Computed values

CCHCHCHCO on Ir(100) was studied in RPBE//rev-vdW-DF2 (remark: the same calculation in rev-vdW-DF2 missed its lab check), where its formation energy (against CH4(g), H2O(g) and H2(g)) equals 6.61 eV.
CCHCHCHCC on Pt(111) was studied in optB88-vdW//rev-vdW-DF2 (remark: the same calculation in rev-vdW-DF2 missed its lab check), where its formation energy (against CH4(g) and H2(g)) equals 6.96 eV.
a single Rh adatom on Rh(211) with O preadsorbed at 15.0 × 10¹⁴ atoms/cm² (slab cell with a surface area of 1.07 nm²) was studied in RPBE//rev-vdW-DF2 (remark: the same calculation in rev-vdW-DF2 missed its lab check on clean surfaces; the surface itself rearranges; the layer rearranges into a higher form than its reference, and a lower one may exist; the search may have missed a lower arrangement of the layer), where its formation energy (against Rh(s)) equals 0.21 eV and its change in adsorption energy from the clean surface (positive if weaker) equals -0.13 eV.
Within RPBE//rev-vdW-DF2, iPr-amd adsorbed on Al-terminated NiAl(100) (iPr-amd: N,N'-diisopropylacetamidinate) (remark: the same calculation in rev-vdW-DF2 missed its lab check) is found to have a formation energy (against CH4(g), NH3(g) and H2(g)) of 7.09 eV.
O_i near the a-Al$_2$O$_3$/a-SiO$_2$ interface (interface 2, 0.9 Å deep in a-Al$_2$O$_3$, charge +2 with 4 Al neighbours, charge -2 with 4 Al neighbours, Fermi energy at the a-Al$_2$O$_3$ valence-band top, O$_2$-molecule reservoir) was studied in DFT-HSE06 (remark: one site in one model; the defect moves or rebonds away from this site; a charge may be bound only by the small cell; not checked against measurements), where its formation energy (charge -1) equals 2.72 eV.
CH3CH2O adsorbed on Mo(110) precovered with 3.6 PF3 per nm² (1.12 nm² cell) was studied in RPBE//rev-vdW-DF2 (remark: the same calculation in rev-vdW-DF2 missed its lab check on clean surfaces), where its formation energy (against CH4(g), H2O(g) and H2(g)) equals 1.00 eV and its change in adsorption energy from the clean surface (positive if weaker) equals 0.04 eV.
Within RPBE//rev-vdW-DF2, HCO on the Ru(0001) surface at a trimethylenemethane precoverage of 2.9 nm⁻² (1.02 nm² cell, tmm: trimethylenemethane) (remark: the same calculation in rev-vdW-DF2 missed its lab check on clean surfaces; an adsorbed state may be short-lived) is found to have a formation energy (against CH4(g), H2O(g) and H2(g)) of 2.55 eV and a change in adsorption energy from the clean surface (positive if weaker) of 0.67 eV.
Within DFT-r2SCAN, a single O$_2$ molecule in an interstitial position in amorphous 1:2 In-Zn oxide (at a site beside a void where it rests at charge 0 as a triplet O2 molecule, with O bonded to Zn at 2.44 Å, and O bonded to Zn at 2.21 Å, Zn at 2.38 Å, Fermi level at the conduction band minimum, against O2 gas) (remark: a learned potential made the glass; not checked against measurements, and a related check on crystals missed; without dispersion; one site in one model; in a larger cell the conduction band may take its electrons) is found to have a formation energy (charge -2) of 0.54 eV.
Within HISS, an O vacancy in amorphous In-Sc oxide (In:Sc = 5:1) (mean over sites, Fermi level at the conduction band minimum, against ½O2) (remark: a learned potential made the glass; not checked against measurements) is found to have a formation energy (charge +2) of 3.68 eV.
Al/Ru-terminated RuAl(110) with adsorbed RuCl(CO) was studied in r2SCAN+rVV10//rev-vdW-DF2 (remark: the same calculation in rev-vdW-DF2 missed its lab check; the slab's lower magnetic state isn't used), where its formation energy (against Ru(s), CH4(g), H2O(g), HCl(g) and H2(g)) equals 0.62 eV.
Within RPBE//rev-vdW-DF2, SiH3SiHSiH3 adsorbed on Ru/Si-terminated CsCl-type RuSi(110) precovered with 6.2 CO per nm² (slab cell with a surface area of 0.97 nm²) (remark: the same calculation in rev-vdW-DF2 missed its lab check on clean surfaces; an adsorbed state may be short-lived) is found to have a formation energy (against SiH4(g) and H2(g)) of 0.68 eV.
O_i near the Al$_2$O$_3$/GaN(0001) interface (0.0 Å into the GaN from interface 2, the N face, (000-1), of GaN against Al2O3, bonded to 3 Ga at charge +2, bonded to 3 Al at charge -2, Fermi level at the VBM of GaN, against O2 molecules) was studied in HISS (remark: one site in one model; not converged with the cell's size; not checked against measurements), where its formation energy (charge -1) equals 3.29 eV.
interstitial O near the SiO$_2$/GaN interfaces on both polar faces (0.8 Å into the amorphous SiO2 from interface 1, the Ga face, (0001), of GaN against SiO2, bonded to 2 Ga + 1 Si at charge +1, bonded to 1 Ga + 1 Si at charge -2, Fermi level at the VBM of GaN, against O2 molecules) was studied in HISS (remark: one site in one model; the defect moves or rebonds away from this site; not checked against measurements), where its formation energy (charge +1) equals -0.93 eV, its formation energy (charge 0) equals -0.14 eV, its formation energy (charge -1) equals 2.60 eV and its formation energy (charge -2) equals 5.04 eV.
Within RPBE//rev-vdW-DF2, CH$_3$N on Al-terminated D0₂₃-ZrAl$_3$(110) (remark: the same calculation in rev-vdW-DF2 missed its lab check) is found to have a formation energy (against CH4(g), NH3(g) and H2(g)) of 0.68 eV.
Within DD-PBE0, oxygen interstitial (O_i) in amorphous In-Zn oxide with In:Zn = 1:1 (site hosting a peroxide (O–O) dimer at q = 0, O neighbours Zn at 1.96, 2.09 Å, partner O neighbours Zn at 2.06 Å and In at 2.13 Å, n-type limit with E$_F$ at the CBM, O chemical potential from ½O$_2$) (remark: a learned potential made the glass; not checked against measurements, and a related check on crystals missed; a single hole may be bound too weakly; one site in one model) is found to have a formation energy (charge -1) of 0.72 eV.
interstitial oxygen in amorphous indium gallium zinc oxide (In:Ga:Zn = 2:1:2) (site adopting a peroxide structure at charge 0, where one O sits 2.12 Å from Ga and 2.23 Å from In, and the other 1.94 Å from Ga and 1.97 Å from Zn, electron chemical potential at the CBM, energies relative to ½O$_2$) was studied in DD-PBE0 (remark: a learned potential made the glass; not checked against measurements, and a related check on crystals missed; a single hole may be bound too weakly; one site in one model; includes a lasting rearrangement of the glass), where its formation energy (charge -1) equals 0.15 eV.
Within r2SCAN+rVV10//rev-vdW-DF2, TaCp(CO)3 adsorbed on N-terminated ε-TaN(10-11) (remark: the same calculation in rev-vdW-DF2 missed its lab check; some starts fell apart, so it may be short-lived) is found to have a formation energy (against Ta(s), CH4(g), H2O(g) and H2(g)) of 6.94 eV.
an As vacancy near the interface of HfO2 on Ga-terminated GaAs(001) (7.6 Å into the GaAs from interface 1, the upper cation-terminated (001) face of GaAs against HfO2, at a site bonded to 4 Ga, Fermi level at the VBM of GaAs, against grey As) was studied in DFT-r2SCAN (remark: one site in one model; includes a wider rearrangement of the stack; not checked against measurements), where its formation energy (charge -2) equals 4.95 eV.
F_O in amorphous In-Ga-Zn-O (In:Ga:Zn = 2:3:1) (O site originally coordinated by two Ga (1.88, 2.02 Å), Zn (2.12 Å) and In (2.22 Å), E$_F$ at the CBM, referenced to ½F$_2$ and ½O$_2$) was studied in DD-PBE0 (remark: a learned potential made the glass; not checked against measurements; one site in one model; includes a lasting rearrangement of the glass), where its formation energy (charge +1) equals -0.52 eV.
Within r2SCAN+rVV10//rev-vdW-DF2, AlI$_4$ adsorbed on Al/Cu-terminated η2-CuAl(001) (axes b < c < a) (remark: the same calculation in rev-vdW-DF2 missed its lab check; some starts fell apart, so it may be short-lived) is found to have a formation energy (against Al(s), HI(g) and H2(g)) of -7.26 eV.
atomic H adsorbed on Si-terminated Mo3Si(110) precovered with 6.7 I per nm² (1.35 nm² cell) was studied in RPBE//rev-vdW-DF2 (remark: the same calculation in rev-vdW-DF2 missed its lab check on clean surfaces), where its formation energy (against H2(g)) equals 0.11 eV and its change in adsorption energy from the clean surface (positive if weaker) equals 0.04 eV.
interstitial H near the interfaces of the ZrO$_2$/SiO$_2$/Si(001) structure (0.7 Å into the amorphous SiO2 from interface 2, the first interface of SiO2 with ZrO2, bonded to 1 O at charge +1, bonded to 2 Zr at charge -1, Fermi level at the VBM of Si, against H2 molecules) was studied in HISS (remark: one site in one model; the H stays a proton, with its electrons on the stack's own atoms; not checked against measurements), where its formation energy (charge 0) equals 1.02 eV.
H_i near the Al$_2$O$_3$/Al$_{0.25}$Ga$_{0.75}$N(0001) interface (Al$_{0.25}$Ga$_{0.75}$N(0001) Ga-face/amorphous Al$_2$O$_3$, interface 1, 5.1 Å into the Al$_2$O$_3$, bonds to 1 O (q = +1), to 2 Al (q = -1), E$_F$ at E$_V$ of Al$_{0.25}$Ga$_{0.75}$N, chemical potential from H$_2$ molecules) was studied in DFT-HSE06 (remark: one site in one model; its depth differs with its charge; not checked against measurements), where its formation energy (charge -1) equals 3.73 eV.
interstitial C near the interface of SiO2 on the polar faces of 4H-SiC (model 3) (3.6 Å into the 4H-SiC from interface 2, the C face, (000-1), of 4H-SiC against SiO2, bonded to 1 C + 3 Si at charge +2, bonded to 1 C + 3 Si at charge -2, Fermi level at the VBM of 4H-SiC, against graphite) was studied in HISS (remark: one site in one model; includes a wider rearrangement of the stack; not converged with the cell's size; its depth differs with its charge; not checked against measurements), where its formation energy (charge -2) equals 10.98 eV.